First-principles data

## Ca2CrO4 (Pna21)
r²SCAN+U results
density ρ: 3.65 g/cc
formation energy with respect to competing phases: 28 meV atom⁻¹

## Au32SeS15 (P-43m), (110) surface
DFT-r2SCAN results
E_surf: 0.45 J/m^2